First-principles data

As measured, CsBr (CsCl type, Pm-3m) has a band gap of 7.3 eV (mostly low-temperature values). Calculations on CsBr (F-43m) with PBE0 yield a computed bandgap energy of 5.83 eV.

With HSE06@PBE, we obtain for SiSn (R-3m) (under biaxial strain of +1% in the (11-20) plane) (remark: doubtful: the step to a band edge, which was taken from another method's bands, may not hold here) a computed smallest direct gap of 0.874 eV.

Calculations on Ge4SSe7 (C2) (+1.5% biaxial strain in the (010) plane, other dimensions held) with PBE+D3(BJ) (remark: doubtful: it relaxed to a cell whose proportions differ from the given one's by over 8%) yield an E_strained − E_unstrained of 2.491 meV per atom and an average in-plane stress (σxx + σyy)/2 (tensile > 0) of 0.976 GPa.

With GW (G0W0@PBE), we obtain for ZnSiN2 (zinc silicon nitride) (R3m) (under 9 GPa) a computed bandgap energy of 2.19 eV.

Calculations on an isolated sheet of In2SeS (under an in-plane biaxial strain of +1.2%) with PET-MAD-S 1.6 (machine-learned potential) yield an E_strained − E_unstrained of 2.292 meV per atom and a mean normal membrane stress (tension positive) of 0.877 N/m.

With PBEsol, we obtain for YSc3AlInN6 (Pmm2) (-0.8% uniaxial strain along [100]) an electron effective mass of 0.35 m_e.

With LDA, we obtain for Cd2Hg2ZnSe5 (Imm2) (using the Cd2Hg2ZnS5 cell parameters) a computed bandgap energy of 0.28 eV.

With r2SCAN, we obtain for Cu2ZnGeTe4 (I-42m) (under biaxial strain of +0.5% in the (001) plane) an E_strained − E_unstrained of 0.256 meV per atom and an average in-plane stress (σxx + σyy)/2 (tensile > 0) of 0.325 GPa.